scalar-relativistic r2SCAN gives a pair of neutral C and P atoms in vacuum (for the lowest state found, signed by the polarity of the phosphorus end) a dipole moment (0.07 Å apart) of 3.80 D, a dipole moment (0.1 Å apart) of 4.28 D, a dipole moment (0.125 Å apart) of 4.31 D, a dipole moment (0.15 Å apart) of 4.39 D, a dipole moment (0.2 Å apart) of -3.02 D and a dipole moment (0.25 Å apart) of -2.61 D. ωB97M-V without VV10//ωB97X-D3(BJ) gives gaseous MoO2Et (name: ethyldioxomolybdenum) a dipole moment of 5.54 D. ωB97M-V without VV10//ωB97X-D3(BJ) predicts that gaseous BCl2(NMe3) (name: dichloro(trimethylamine)boron) has a dipole moment of 6.41 D. scalar-relativistic r2SCAN predicts that an isolated pair of neutral Mn and Ga atoms (lowest electronic state found, positive if the Ga end is positive) has a dipole moment (1.2 Å apart) of -2.55 D, a dipole moment (1.3 Å apart) of -0.24 D, a dipole moment (1.4 Å apart) of -0.38 D, a dipole moment (1.5 Å apart) of -0.54 D, a dipole moment (1.6 Å apart) of -0.71 D and a dipole moment (1.8 Å apart) of -1.01 D. ωB97X-D3(BJ) gives gaseous WH(SiH3O)F4 a dipole moment of 4.38 D. scalar-relativistic r2SCAN predicts that a pair of neutral Br and Pt atoms in vacuum (for the lowest state found, signed by the polarity of the platinum end) has a dipole moment (1.4 Å apart) of 0.79 D, a dipole moment (1.5 Å apart) of 0.86 D, a dipole moment (1.6 Å apart) of 0.88 D, a dipole moment (1.8 Å apart) of 0.96 D, a dipole moment (2 Å apart) of 1.23 D and a dipole moment (2.2 Å apart) of 1.72 D. scalar-relativistic r2SCAN predicts that a pair of neutral Ga and Re atoms in vacuum (for the lowest state found, signed by the polarity of the rhenium end) has a dipole moment (0.35 Å apart) of -1.43 D, a dipole moment (0.4 Å apart) of -0.14 D, a dipole moment (0.45 Å apart) of 1.04 D, a dipole moment (0.5 Å apart) of 2.78 D, a dipole moment (0.6 Å apart) of 5.40 D and a dipole moment (0.7 Å apart) of 4.73 D. scalar-relativistic r2SCAN gives a pair of neutral Cl and Xe atoms in vacuum (for the lowest state found, signed by the polarity of the xenon end) a dipole moment (2 Å apart) of 0.92 D, a dipole moment (2.2 Å apart) of 1.85 D, a dipole moment (2.4 Å apart) of 2.32 D, a dipole moment (2.6 Å apart) of 2.44 D and a dipole moment (2.8 Å apart) of 2.30 D. scalar-relativistic r2SCAN predicts that a pair of neutral W and Pb atoms in vacuum (for the lowest state found, signed by the polarity of the lead end) has a dipole moment (1 Å apart) of -5.25 D, a dipole moment (1.1 Å apart) of -5.52 D, a dipole moment (1.2 Å apart) of -2.86 D, a dipole moment (1.3 Å apart) of -2.68 D, a dipole moment (1.4 Å apart) of -2.27 D and a dipole moment (1.5 Å apart) of -0.25 D. ωB97M-V without VV10//ωB97X-D3(BJ) predicts that gaseous Sc(NCO)3 (name: tris(isocyanato)scandium) has a dipole moment of 0.03 D. PBE0-D3(BJ) predicts that gaseous SiH2(SMe2) has a dipole moment of 4.70 D, a HOMO energy of -5.59 eV, a computed HOMO-LUMO gap of 5.12 eV, a zero-point energy of 242.6 kJ/mol, a standard entropy at 298 K of 349 J/(mol K) and a harmonic wavenumber of the strongest infrared band of 1988 cm-1. PBE0-D3(BJ) gives gaseous HfCl3(NC4H8) (NC4H8: pyrrolidino) a dipole moment of 3.60 D, a HOMO energy of -7.26 eV, a computed HOMO-LUMO gap of 5.85 eV, a zero-point energy of 321.6 kJ/mol, a standard entropy at 298 K of 478 J/(mol K) and a harmonic wavenumber of the strongest infrared band of 1021 cm-1. PBE0-D3(BJ) gives gaseous [Li(OMe)]2 a dipole moment of 0.01 D, a HOMO energy of -6.12 eV, a computed HOMO-LUMO gap of 5.64 eV, a zero-point energy of 223.2 kJ/mol, a standard entropy at 298 K of 377 J/(mol K) and a harmonic wavenumber of the strongest infrared band of 1191 cm-1. ωB97M-V without VV10//ωB97X-D3(BJ) gives gaseous Ni(CO)3(py) (name: tricarbonyl(pyridine)nickel) a dipole moment of 5.94 D. ωB97X-D3(BJ) gives gaseous triplet RuH(N(SiH3)2)(tmm)(CO)2 (tmm: trimethylenemethane) (remark: a species has a lower, rearranged form; a species is a high-lying triplet, not what would really form) a dipole moment of 3.62 D. ωB97M-V without VV10//ωB97X-D3(BJ) gives gaseous SiEt (name: ethylsilicon) a dipole moment of 1.13 D.